Simulation summary

body-centered cubic Rb by AM05 => elastic stiffness constant C33 3.0 GPa, elastic stiffness constant C44 2.0 GPa, elastic stiffness constant C66 2.0 GPa; vs measured: C44 = 1.64 GPa (single crystal, 298 K)
Cu₂Mg (No. 227) by vdW-DF2 => elastic stiffness constant C33 99.0 GPa, elastic stiffness constant C44 33.4 GPa, elastic stiffness constant C66 33.4 GPa; vs measured: C44 = 42.3 GPa
LaAuSb2 (P4/nmm) by HSEsol => elastic stiffness constant C33 105 GPa, elastic stiffness constant C44 35.8 GPa, elastic stiffness constant C66 54.9 GPa
body-centered cubic Li by optB86b-vdW => elastic stiffness constant C33 14.5 GPa
Na (No. 229) by MS2 => elastic stiffness constant C33 8.9 GPa
rhombohedral GeTe by r2SCANh => elastic stiffness constant C33 29.2 GPa, elastic stiffness constant C44 27.9 GPa, elastic stiffness constant C66 35.6 GPa